[PBEsol+DMFT] Mn2RuAuSb2 [P-4m2]: maximum long-time d-shell magnetic moment in the paramagnetic phase = 3.770 μB, highest instantaneous on-site magnetic moment of the d electrons = 3.886 μB
[PBEsol+DMFT] tetragonal ZnNi3 [I4/mmm]: maximum long-time d-shell magnetic moment in the paramagnetic phase = 0.239 μB, highest instantaneous on-site magnetic moment of the d electrons = 0.994 μB, mass enhancement m*/m = 1.918
[PBEsol+DMFT] rhombohedral Sr2CoGe [R3m]: maximum long-time d-shell magnetic moment in the paramagnetic phase = 0.323 μB, highest instantaneous on-site magnetic moment of the d electrons = 1.412 μB, mass enhancement m*/m = 1.308
[PBEsol+DMFT] Fe2Mn3Pt2Ni [Amm2]: maximum long-time d-shell magnetic moment in the paramagnetic phase = 3.190 μB, highest instantaneous on-site magnetic moment of the d electrons = 3.447 μB
[PBEsol+DMFT] orthorhombic PdCo3B2 [Fmm2]: maximum long-time d-shell magnetic moment in the paramagnetic phase = 0.624 μB, highest instantaneous on-site magnetic moment of the d electrons = 1.536 μB, mass enhancement m*/m = 1.893
[PBEsol+DMFT] rhombohedral Mg2Sc3MnS8 [R-3m], pressure: 3 GPa: maximum long-time d-shell magnetic moment in the paramagnetic phase = 3.762 μB, highest instantaneous on-site magnetic moment of the d electrons = 3.909 μB
[PBEsol+DMFT] RhSb2 [P21/c]: maximum long-time d-shell magnetic moment in the paramagnetic phase = 0.027 μB, highest instantaneous on-site magnetic moment of the d electrons = 1.144 μB, mass enhancement m*/m = 1.034
[PBEsol+DMFT] tetragonal HfMnPd6 [P4/mmm]: maximum long-time d-shell magnetic moment in the paramagnetic phase = 4.082 μB, highest instantaneous on-site magnetic moment of the d electrons = 4.162 μB
[PBEsol+DMFT] tetragonal CrPd2Rh [P4/mmm]: maximum long-time d-shell magnetic moment in the paramagnetic phase = 3.854 μB, highest instantaneous on-site magnetic moment of the d electrons = 4.035 μB
[PBEsol+DMFT] hexagonal ordered Co3Al0.5Ga0.5Si2 [P6/mmm]: maximum long-time d-shell magnetic moment in the paramagnetic phase = 0.267 μB, highest instantaneous on-site magnetic moment of the d electrons = 1.369 μB, mass enhancement m*/m = 1.468
[PBEsol+DMFT] TiRe3S4Se4 [P3m1]: maximum long-time d-shell magnetic moment in the paramagnetic phase = 0.115 μB, highest instantaneous on-site magnetic moment of the d electrons = 1.484 μB, mass enhancement m*/m = 1.018
[PBEsol+DMFT] rhombohedral FeCo4Ni2 [R3m]: maximum long-time d-shell magnetic moment in the paramagnetic phase = 1.274 μB, highest instantaneous on-site magnetic moment of the d electrons = 2.177 μB, mass enhancement m*/m = 2.204